formula; symmetry; system; theory; remark; result
B20 nickel monosilicide; P213; -1% (001) biaxial strain; DFT-PBEsol; -; lowest optical phonon at the zone centre (negative if imaginary) 103.9 cm⁻¹
monoclinic Ca2Li2HfSe5; C2/m; -; MACE-MPA-0+D3(BJ) (machine-learned potential); -; formation energy -1.63 eV/atom
rhombohedral AgRhS2; R-3m; -; optB88-vdW; -; lowest optical phonon at the zone centre (negative if imaginary) 50.54 cm⁻¹
orthorhombic MgCd2ZnSe4; Amm2; -; DFT-r2SCAN; -; "lowest optical phonon at the zone centre (negative if imaginary) 36.93 cm⁻¹; mean lattice thermal conductivity at 300 K 6.206 W/(m K); mean lattice thermal conductivity at 300 K with a single isotope of each element 6.359 W/(m K)"
tetragonal Zr4NiRu; I422; -; WC; doubtful: it includes the strain energy of another functional's geometry; formation energy -0.35 eV/atom
Pb3S2I2; C2/m; -; HISS; -; electron effective mass 0.42 m_e
cubic Mg3ZnO; Pm-3m; -; DFT-r2SCAN; -; "density 3.403 g/cm³; mean distance to the nearest neighbour 2.286 Å; lattice constant a 4.223 Å; mean distance from the Mg site to its 2 nearest neighbours 2.111 Å"
tetragonal Cs5CuO2Te; P4/mmm; at 1.5 gigapascals; r2SCAN+D3(BJ)-ATM; doubtful; "mean electronic relative permittivity 3.642; long-wavelength refractive index (mean over directions) 1.909"